Simulation summary

According to r²SCAN, GaNiBa2 (Cmcm, orthorhombic) has a maximum local moment m_max of 0.06 μB, a volume magnetization μ0M of 0.01 T, an abs(P(EF)) of 23 % and an E(lowest non-FM order) − E(FM) of 35.5 meV per magnetic atom.
According to r2SCAN+rVV10, HfMnAg2Se4 (Pm, monoclinic) has a maximum local moment m_max of 4.32 μB, a volume magnetization μ0M of 0.00 T and an E(lowest non-FM order) − E(FM) of -19 meV per magnetic atom.
At the r2SCAN+U level, CrSbO4 (I41md, tetragonal) shows a maximum local moment m_max of 2.41 μB, a volume magnetization μ0M of 0.00 T and an E(lowest non-FM order) − E(FM) of -9 meV per magnetic atom.
According to r²SCAN, Ni5ThH (P3m1, trigonal) (remark: the magnetic order is undecided) has a maximum local moment m_max of 0.12 μB, a volume magnetization μ0M of 0.06 T, an abs(P(EF)) of 51 % and an E(lowest non-FM order) − E(FM) of 1 meV per magnetic atom.
According to PBE, Ru2VHf (P4/mmm, tetragonal) has a maximum local moment m_max of 0.43 μB, a volume magnetization μ0M of 0.10 T, an abs(P(EF)) of 56 % and an E(lowest non-FM order) − E(FM) of 5 meV per magnetic atom.
According to r²SCAN, YNi5 (P6/mmm) has a maximum local moment m_max of 0.51 μB, a volume magnetization μ0M of 0.28 T, an abs(P(EF)) of 52 % and an E(lowest non-FM order) − E(FM) of 28 meV per magnetic atom.
At the r²SCAN level, Ni3Si7P10 (C222) shows a maximum local moment m_max of 0.47 μB, a volume magnetization μ0M of 0.00 T, an abs(P(EF)) of 0.0 % and an E(lowest non-FM order) − E(FM) of -13 meV per magnetic atom.
According to r2SCAN+U, NiYO3 (R-3, rhombohedral) has a maximum local moment m_max of 1.47 μB, a volume magnetization μ0M of 0.22 T and an E(lowest non-FM order) − E(FM) of 27 meV per magnetic atom. When NiYO3 (phase not stated) is measured, the ordered moment is 1.4 μB (for Ni, Ni2+ site, expanded octahedra, neutron diffraction).
According to r²SCAN, MnCu2Si (I4/mmm, tetragonal) has a maximum local moment m_max of 3.42 μB, a volume magnetization μ0M of 0.84 T and an abs(P(EF)) of 33 %.
According to r2SCAN+rVV10, NbRhSb (F-43m) has a maximum local moment m_max of 0.68 μB, a volume magnetization μ0M of 0.19 T, an abs(P(EF)) of 80 % and an E(lowest non-FM order) − E(FM) of 48 meV per magnetic atom.
According to r²SCAN, Mn2ThBa2As4 (C2/m, monoclinic) has a maximum local moment m_max of 4.03 μB, a volume magnetization μ0M of 0.00 T and an E(lowest non-FM order) − E(FM) of -220 meV per magnetic atom.
At the r²SCAN level, CuCo (P4/mmm, tetragonal) shows a maximum local moment m_max of 1.97 μB, a volume magnetization μ0M of 0.97 T, an abs(P(EF)) of 35 % and an E(lowest non-FM order) − E(FM) of 62 meV per magnetic atom.
According to r²SCAN, Rh2PaB2C (I4/mmm, tetragonal) has a maximum local moment m_max of 0.50 μB, a volume magnetization μ0M of 0.11 T, an abs(P(EF)) of 44 % and an E(lowest non-FM order) − E(FM) of 19.6 meV per magnetic atom.
At the PBEsol level, CdSc3C (Pm-3m, cubic) (remark: the magnetic order is undecided) shows a maximum local moment m_max of 0.09 μB, a volume magnetization μ0M of 0.10 T, an abs(P(EF)) of 41 % and an E(lowest non-FM order) − E(FM) of 4 meV per magnetic atom.
At the PBEsol level, Al3MoSc3Ge2 (P-62m, hexagonal) shows a maximum local moment m_max of 0.47 μB, a volume magnetization μ0M of 0.00 T, an abs(P(EF)) of 0.0 % and an E(lowest non-FM order) − E(FM) of -10 meV per magnetic atom.
According to PBEsol, CoLaGe (P4/nmm, tetragonal) (remark: the magnetic order is undecided) has a maximum local moment m_max of 0.46 μB, a volume magnetization μ0M of 0.07 T, an abs(P(EF)) of 26 % and an E(lowest non-FM order) − E(FM) of 1 meV per magnetic atom.
According to r2SCAN+rVV10, Ta5Pb4Te2Se8 (R3m, rhombohedral) (remark: the magnetic order is undecided) has a maximum local moment m_max of 0.07 μB, a volume magnetization μ0M of 0.00 T, an abs(P(EF)) of 0.0 % and an E(lowest non-FM order) − E(FM) of 2 meV per magnetic atom.
At the r2SCAN+rVV10 level, FeNaSe2 (I-42d, tetragonal) shows a maximum local moment m_max of 3.47 μB, a volume magnetization μ0M of 0.00 T and an E(lowest non-FM order) − E(FM) of -456 meV per magnetic atom.
At the r²SCAN level, Pt2CaO4 (P42/mmc, tetragonal) (remark: the magnetic order is undecided) shows a maximum local moment m_max of 0.10 μB, a volume magnetization μ0M of 0.07 T, an abs(P(EF)) of 26 % and an E(lowest non-FM order) − E(FM) of 0.0 meV per magnetic atom.
According to PBEsol, Ru2ScSi2 (Pbcm, orthorhombic) has a maximum local moment m_max of 0.34 μB, a volume magnetization μ0M of 0.00 T, an abs(P(EF)) of 0.0 % and an E(lowest non-FM order) − E(FM) of -4 meV per magnetic atom.
According to r²SCAN, CdBa8Ge3 (Pm, monoclinic) has a maximum local moment m_max of 0.26 μB, a volume magnetization μ0M of 0.00 T, an abs(P(EF)) of 0.0 % and an E(lowest non-FM order) − E(FM) of -26 meV per magnetic atom.
According to r²SCAN, L21 SnTiRh2 has a maximum local moment m_max of 0.35 μB, a volume magnetization μ0M of 0.18 T, an abs(P(EF)) of 2 % and an E(lowest non-FM order) − E(FM) of 3 meV per magnetic atom.
At the r2SCAN+rVV10 level, ZrSc3C3 (Amm2, orthorhombic) shows a maximum local moment m_max of 0.07 μB, a volume magnetization μ0M of 0.11 T and an abs(P(EF)) of 34 %.
At the r²SCAN level, MnTbO3 (Cmcm, orthorhombic) (remark: 4f moments left out; the magnetic order is undecided) shows a maximum local moment m_max of 3.25 μB, a volume magnetization μ0M of 0.85 T, an abs(P(EF)) of 100 % and an E(lowest non-FM order) − E(FM) of -1 meV per magnetic atom.